First-principles data

Formula & Space group & System & Method & Remark & Result \\
\hline
Pt1 Zn3 & No. 221 & - & DFT (r2SCAN) & - & electronic DOS in a window of about ±0.4 eV centered on the Fermi energy 0.273 states/eV per atom \\
Au2 Cu1 Ni3 Sn6 & No. 162 & - & vdW-DF-C09 & - & electronic DOS in a window of about ±0.4 eV centered on the Fermi energy 0.440 states/eV per atom \\
Ag1 S3 Ta1 & No. 63 & Au-for-Ag substitution, sublattice concentration 1/6 & HSE12s & doubtful: the average over energy may be far from the value at the Fermi level itself, and can even change the other way & electronic DOS in a window of about ±0.4 eV centered on the Fermi energy 0.011 states/eV per atom \\
Ge2 Ni1 Si2 Ti3 & No. 6 & Mn-for-Ni substitution, sublattice concentration 1/4 & hybrid DFT (HSE06) & - & electronic DOS in a window of about ±0.4 eV centered on the Fermi energy 0.365 states/eV per atom; spin polarization around the Fermi energy 1.00 %; net spin magnetization integrated over the cell 3.296 μB; maximum site-projected spin moment 3.894 μB \\
Al1 Ga1 Ni1 Y1 & No. 36 & - & hybrid DFT (HSE06) & - & electronic DOS in a window of about ±0.4 eV centered on the Fermi energy 0.340 states/eV per atom; formation energy referenced to the Cmcm phases of YNiGa2 and YNiAl2 -1.430 meV/atom \\
Sr4Sb3 & I-43d & neutral Sb vacancy, 28-atom cell & DFT (LDA) & - & electronic DOS in a window of about ±0.4 eV centered on the Fermi energy 0.412 states/eV per atom \\
Al10 Cu2 Pt3 & No. 139 & Co-for-Cu substitution, sublattice concentration 1/4 & HISS & - & electronic DOS in a window of about ±0.4 eV centered on the Fermi energy 0.321 states/eV per atom \\
Mo1 P2 & No. 36 & Lu-for-Mo substitution, sublattice concentration 1/12 & DFT (r2SCAN) & - & electronic DOS in a window of about ±0.4 eV centered on the Fermi energy 0.230 states/eV per atom \\
MgNiP & P63/mmc & S substituting for P, 1 in 8 & rVV10 & - & electronic DOS in a window of about ±0.4 eV centered on the Fermi energy 0.445 states/eV per atom \\
Ir6 Sc5 Sn1 & No. 12 & - & DFT-PBEsol & - & electronic DOS in a window of about ±0.4 eV centered on the Fermi energy 0.314 states/eV per atom \\
C5 Hf6 O1 & No. 12 & - & OFR2 & - & electronic DOS in a window of about ±0.4 eV centered on the Fermi energy 0.195 states/eV per atom \\
Ni4AuAl3 & P4/mmm & Zn substituting for Al (site 1 of 3), 1 in 12 & HSE12s & - & electronic DOS in a window of about ±0.4 eV centered on the Fermi energy 0.350 states/eV per atom \\